DFT (r2SCAN) run on La3AcSi4O13 (P-1), (100) slab finished: surface formation energy = 0.7 J/m²
DFT (r2SCAN) run on Mg8HfSi7F48 (R-3), (01-12) slab finished: surface formation energy = 0.5 J/m²